crystal  space group  system  functional  result  expt.
Ba2AgAuAs2  P-6m2  -  r2SCAN+SOC  DOS within ~0.2 eV of E_F 0.021 states/eV per atom  -
CaIrMnSi2  I-4m2  -  HSE  magnetization M 0.63 Bohr magnetons per atom  -
YSc5WO12  P1  +1% biaxial strain in the (001) plane  HSE  calculated energy gap 4.67 eV  -
rhombohedral BiFeO3  R3c  -3% biaxial strain in the (0001) plane, other dimensions held  SCAN+rVV10  magnetization M 0.00 Bohr magnetons per atom  BiFeO3 (perovskite): saturation moment per atom 0.01 μB (in a saturating field, 5 K, weak ferromagnetism of canted antiferromagnet, epitaxial film, SQUID magnetometry)